Simulation summary

Compound	Symmetry	System	Functional	Remark	Result
Ba2Sr3InAl5	P-6m2	(10-10) surface, ending in half a plane of Ba over 2 Al	r²SCAN	-	work function 2.3 eV
HfS2	R-3m	Ta on Hf's site, in the growth that favours it most	r2SCAN+rVV10 with HSE06 band edges	further charges may be stable	formation energy with Fermi level in mid gap 0.11 eV
beta-Si3N4	P63/m	interstitial H next to interstitial H	HSE06	-	binding energy (positive if they attract) (H_i(+1) + H_i(+1) → H_i–H_i(+2)) -0.84 eV; binding energy (positive if they attract) (H_i(-1) + H_i(+1) → H_i–H_i(0)) 3.03 eV; binding energy (positive if they attract) (H_i(-1) + H_i(-1) → H_i–H_i(-2)) -0.37 eV
ordered Ge0.3125Si0.6875	P1	Ge_Si + Si_Ge antisite pair, charge: 0	r²SCAN	-	energy to exchange two nearby atoms -0.01 eV
β-Y2Si2O7	C2/m	(010) surface, ending in Y over 2 O, from the bulk band edges	r²SCAN	-	electron affinity 0.1 eV
BaY2Te4	Pnma	Y vacancy (V(Y)), site 4c at 0.06 0.25 0.39	r2SCAN+rVV10 with HSE06 band edges	further charges may be stable	unpaired electrons (charge +1) 0.00; unpaired electrons (charge -1) 0.00; unpaired electrons (charge -2) 1; unpaired electrons (charge -3) 0.00
Ba3Hf2O7	I4/mmm	(100) surface, ending in Ba3Hf2O7 over Ba3Hf2O7	r²SCAN	-	surface energy 1.1 J/m²
2H-tungsten disulfide	P63/mmc	S vacancy (V(S))	r²SCAN	-	transition level above valence band (0/-1) 0.89 eV